amorphous In-Ga-Zn oxide (In:Ga:Zn = 1:1:2), Ga atom (bonded to 4 O; 3.62 Å from the defect) at interstitial H (charge +1; as a hydroxyl; nearest metals Ga at 2.4 Å, Zn at 2.5 Å, Ga at 3.2 Å, In at 3.3 Å and In at 3.6 Å) by DFT (r2SCAN) (remark: such values missed their lab check; a learned potential made the glass) → ⁷¹Ga quadrupolar coupling constant C_Q -13.4 MHz, electric-field-gradient (EFG) asymmetry η 0.56
amorphous InGaZnO4, Ga atom (bonded to 6 O at 1.94 to 2.18 Å), defect-free, quenched sample 7 by LAK on r²SCAN geometries (remark: such values missed their lab check; a learned potential made the glass) → ⁷¹Ga quadrupolar coupling constant C_Q 13.3 MHz
amorphous In-Ga-Zn oxide (In:Ga:Zn = 2:1:1), Ga atom (bonded to 4 O; 3.74 Å from the defect) at an O vacancy (charge 0; the missing O was bonded to 1 Ga and 2 Zn; nearest metals Ga at 1.6 Å, Zn at 1.6 Å, Zn at 2.8 Å, Zn at 3.0 Å and Zn at 3.3 Å) by HSE06 on r²SCAN geometries (remark: such values missed their lab check; a learned potential made the glass) → ⁷¹Ga quadrupolar coupling constant C_Q -7.9 MHz
am-Ga2O3, Ga atom (neighbours O at 1.83, 1.87 and 1.91 Å; H at 1.54 Å; nearest metal Ga at 3.10 Å; 1.54 Å from the defect) at interstitial H (charge -1; as H on metal; nearest metals Ga at 1.5 Å, Ga at 1.9 Å, Ga at 2.9 Å, Ga at 3.2 Å and Ga at 3.3 Å) by LAK on r²SCAN geometries (remark: such values missed their lab check; a learned potential made the glass; usually not the lowest form at this charge) → ⁷¹Ga quadrupolar coupling constant C_Q 25.5 MHz, electric-field-gradient (EFG) asymmetry η 0.48
amorphous multicomponent oxide with In, Ga and Zn cations in a mole ratio of 1:3:2, Ga atom (bonded to 4 O; 3.79 Å from the defect) at an O vacancy holding two H (charge +2; as one H on metal and a hydroxyl; the missing O was bonded to 2 Ga and 1 Zn; nearest metals Ga at 1.9 Å, Ga at 2.0 Å, Zn at 2.9 Å, Ga at 3.3 Å and Ga at 3.3 Å) by HSE06 on r²SCAN geometries (remark: such values missed their lab check; a learned potential made the glass) → ⁷¹Ga quadrupolar coupling constant C_Q -9.3 MHz
amorphous multicomponent oxide with In, Ga and Zn cations in a mole ratio of 3:1:1, Ga atom (bonded to 4 O at 1.79 to 1.90 Å) (the higher in coupling of 2 such), defect-free quenched configuration #4 by LAK on r²SCAN geometries (remark: such values missed their lab check; a learned potential made the glass) → ⁷¹Ga quadrupolar coupling constant C_Q 19.3 MHz
amorphous multicomponent oxide with In, Ga and Zn cations in a mole ratio of 1:3:6, Ga atom (bonded to 4 O; 3.27 Å from the defect) at an O vacancy holding one H (charge +1; as H on metal; the missing O was bonded to 1 Ga and 2 Zn; nearest metals Ga at 1.8 Å, Zn at 1.9 Å, Zn at 2.3 Å, Zn at 2.6 Å and Ga at 3.3 Å) by DFT (r2SCAN) (remark: such values missed their lab check; a learned potential made the glass) → ⁷¹Ga quadrupolar coupling constant C_Q 25.3 MHz, electric-field-gradient (EFG) asymmetry η 0.27
amorphous In-Ga-Zn oxide (In:Ga:Zn = 2:2:1), Ga atom (bonded to 6 O; 3.55 Å from the defect) at interstitial H (charge -1; as H on metal; nearest metals Zn at 1.8 Å, In at 1.8 Å, Ga at 2.5 Å, Ga at 3.1 Å and In at 3.2 Å) by HSE06 on r²SCAN geometries (remark: such values missed their lab check; a learned potential made the glass; usually not the lowest form at this charge) → ⁷¹Ga quadrupolar coupling constant C_Q -23.5 MHz
amorphous Ga-Zn oxide (Ga:Zn = 2:1), Ga atom (bonded to 4 O; 3.34 Å from the defect) at an O vacancy holding one H (charge -1; as H on metal; the missing O was bonded to 3 Ga; nearest metals Ga at 1.4 Å, Ga at 1.6 Å, Ga at 2.2 Å, Ga at 3.4 Å and Zn at 3.4 Å) by DFT (r2SCAN) (remark: such values missed their lab check; a learned potential made the glass; metals trap two of the electrons, and in HSE06 such forms are almost never as stable as charge +1) → ⁷¹Ga quadrupolar coupling constant C_Q -24.0 MHz, electric-field-gradient (EFG) asymmetry η 0.81
amorphous In-Ga oxide (In:Ga = 1:1), Ga atom (bonded to 4 O at 1.82 to 1.84 Å), defect-free, quenched sample 4 by HSE06 on r²SCAN geometries (remark: such values missed their lab check; a learned potential made the glass; the sign means little, as η is near 1) → ⁷¹Ga quadrupolar coupling constant C_Q -5.4 MHz
amorphous multicomponent oxide with In, Ga and Zn cations in a mole ratio of 2:3:1, Ga atom (bonded to 5 O at 1.90 to 2.02 Å), defect-free quenched configuration #2 by HSE06 on r²SCAN geometries (remark: such values missed their lab check; a learned potential made the glass) → ⁷¹Ga quadrupolar coupling constant C_Q 16.4 MHz
amorphous InGaO_x (In/Ga = 1/5), Ga atom (bonded to 4 O; 3.54 Å from the defect) at an O vacancy (charge +2; the missing O was bonded to 4 Ga; nearest metals Ga at 2.2 Å, Ga at 2.2 Å, Ga at 2.5 Å, Ga at 2.7 Å and Ga at 3.5 Å) by LAK on r²SCAN geometries (remark: such values missed their lab check; a learned potential made the glass) → ⁷¹Ga quadrupolar coupling constant C_Q -24.1 MHz
amorphous InGaO_x (In/Ga = 3/1), Ga atom (bonded to 5 O; to 4 O without the defect; 3.44 Å from the defect) at an O vacancy (charge +2; the missing O was bonded to 2 In and 2 Ga; nearest metals In at 2.2 Å, Ga at 2.4 Å, In at 2.5 Å, Ga at 2.6 Å and Ga at 3.4 Å) by LAK on r²SCAN geometries (remark: such values missed their lab check; a learned potential made the glass; includes a lasting rearrangement of the glass; the sign means little, as η is near 1) → ⁷¹Ga quadrupolar coupling constant C_Q -12.3 MHz
amorphous GaZnO_x (Ga/Zn = 1/2), Ga atom (neighbours O at 1.80, 1.85, 1.85 and 1.87 Å; nearest metal Ga at 2.93 Å; 3.14 Å from the defect) at interstitial H (charge +1; as a hydroxyl; nearest metals Zn at 2.3 Å, Ga at 2.4 Å, Ga at 2.8 Å, Zn at 3.0 Å and Zn at 3.1 Å) by DFT (r2SCAN) (remark: such values missed their lab check; a learned potential made the glass; includes a lasting rearrangement of the glass; the sign means little, as η is near 1) → ⁷¹Ga quadrupolar coupling constant C_Q 9.1 MHz, electric-field-gradient (EFG) asymmetry η 0.93
amorphous In-Ga-Zn oxide (In:Ga:Zn = 2:1:2), Ga atom (bonded to 4 O; 3.74 Å from the defect) at interstitial H (charge -1; as a hydroxyl; nearest metals Zn at 2.3 Å, Ga at 2.5 Å, Ga at 2.5 Å, Zn at 2.6 Å and Zn at 2.8 Å) by HSE06 on r²SCAN geometries (remark: such values missed their lab check; a learned potential made the glass; metals trap two of the electrons, and in HSE06 such forms are almost never as stable as charge +1) → ⁷¹Ga quadrupolar coupling constant C_Q 19.8 MHz
amorphous multicomponent oxide with In, Ga and Zn cations in a mole ratio of 1:2:1, Ga atom (bonded to 5 O; 3.67 Å from the defect) at an O vacancy (charge +2; the missing O was bonded to 1 Ga and 3 Zn; nearest metals Zn at 2.2 Å, Zn at 2.4 Å, Ga at 2.7 Å, Zn at 2.9 Å and In at 3.5 Å) by DFT (r2SCAN) (remark: such values missed their lab check; a learned potential made the glass) → ⁷¹Ga quadrupolar coupling constant C_Q -10.4 MHz, electric-field-gradient (EFG) asymmetry η 0.78